the first intermediate in the aqueous cleavage of the Si-C bond of SiF3-CH3 (a cluster model of a low-k organosilicate) by water, 6 further explicit waters, in pure water, associative path; at this point: adduct; ωB97M-V/SMD//B3LYP-D4; Wiberg bond order between the central Si and the leaving C: 0.80; IAO partial charge of the central Si: 1.92 e; net atomic charge of the leaving C from IAO population analysis: -0.94 e; Si-O WBO (newly formed bond): 0.57
gaseous Sc(iPr)Cl2, name: dichloro(isopropyl)scandium; binary-encounter-Bethe (BEB) theory on Hartree-Fock orbitals with an ωB97M-V threshold (remark: not checked against measurements); total EI cross section (10 eV): 0.192 Å²; total EI cross section (12 eV): 0.520 Å²; total EI cross section (15 eV): 2.41 Å²; total EI cross section (20 eV): 6.53 Å²; total EI cross section (30 eV): 12.1 Å²; total EI cross section (50 eV): 16.6 Å²
rutile SnO2 [P42/mnm], Co on Sn's site, in its lowest form at each charge; DFT-r2SCAN (remark: not checked against measurements); relaxation volume ΔV_rel of the 0 charge state: -10.3 Å^3
substitutional NO on the Se site in freestanding single-layer 1T-PtSe2; DFT-HSE06 (remark: depends on the cell's size; such values missed their lab check); ε(0/−) − Ev: 1.67 eV; Ec − ε(0/−): 0.31 eV; defect level ε(0/-1) with respect to the vacuum level: -4.46 eV